According to PET-OMat-S (machine-learned potential), the (11-20) surface plane of Rh2Co4Pt in R3m, rhombohedral (t_film = 3.9 Å) has a surface energy of 2.25 J/m².
At the r2SCAN level, a neutral Sr vacancy in SrLaRu2Ge2 in P4mm (24-atom cell) shows a density of states within about 0.4 eV of the Fermi energy of 0.499 states/eV per atom.
At the HSE06 level, CuNiZn2Ge in P2/m shows a calculated Eg of 0.00 eV.
According to MS-PBEl, the neutral point defect Cu_{Ni} in Ni2Cu7 in P-62m, hexagonal (27-site supercell, μ_Ni at the Ni-rich limit) (remark: doubtful: it includes the strain energy of another functional's geometry) has a formation energy E_f of -0.30 eV.
At the PBEsol+DMFT level, Fe4AsPO11 in P1, triclinic (remark: not the ground state) shows a largest long-lived d-shell local moment in the paramagnetic state of 4.735 Bohr magnetons and a largest instantaneous d-shell magnetic moment of 4.759 Bohr magnetons.
According to r2SCAN, the (010) surface plane of Nb2CuSi2 in Immm, orthorhombic (t_film = 12.9 Å) has a surface energy of 2.24 J/m².
At the r2SCAN level, the (100) surface of InCu3Au4Sn4 in C2/m (6.6 Å film) (remark: doubtful) shows a density of states within about 0.2 eV of the Fermi energy of 0.344 states/eV per atom.
At the PET-OMat-S (machine-learned potential) level, SrCuAs in P-6m2, hexagonal shows an elastic stiffness constant C44 of 27.41 GPa, a Poisson's ratio νH in the Hill approximation of 0.225, a vL (polycrystal) of 4.355 km s⁻¹, a polycrystalline shear wave velocity of 2.593 km s⁻¹ and a θD from the mean sound velocity of 301.1 K.
At the rVV10 level, LiCN4H2O in P-1, triclinic (remark: without LO-TO splitting) shows a maximum zone-center phonon frequency (no LO-TO splitting) of 3111 cm-1.
According to HSE06, the (100) surface of Sr8Ag in I4/mmm (13.7 Å film) (remark: doubtful: it includes the strain energy of another functional's geometry) has a surface energy of 0.30 J/m².
According to PET-OMAD-S (machine-learned potential), Zr8C5N in Immm, orthorhombic has an E_form of -1.01 eV atom⁻¹.
According to rVV10, tin ditelluride in C2/m, monoclinic has a unit-cell edge length a of 7.710 Å, a lattice parameter b of 4.454 Å and a c-axis lattice parameter of 5.735 Å.